DFT results

With optB88-vdW, we obtain for CsK3Li2La2Cl12 (P-4m2) (remark: doubtful: it includes the strain energy of another functional's geometry) a formation energy referenced to the Fm-3m phases of Cs2LiLaCl6 and K2LiLaCl6 of 0.554 meV/atom.